Computed values

With DFT (LDA), we obtain for In substituting for Si in A15 Mo3Si in Pm-3n (12.5% In) a N(E) within ~0.4 eV of E_F of 0.490 states/eV per atom.

Calculations on the (100) surface of Pd8CuIn2 in C2/m (20.0 Å film) with N12 (remark: doubtful: it includes the strain energy of another functional's geometry) yield a surface formation energy of 1.46 J/m2.